Computed values

compound & symmetry & theory & remark & result \\
\hline
TiVFe2 & P4/mmm & r2SCAN & doubtful & magnetic moment 0.23 μB per atom \\
Zn4SbB3O10 & Cm & PBE+D4 & doubtful & harmonic average of the effective mass of holes over crystal directions 2.721 m_0 \\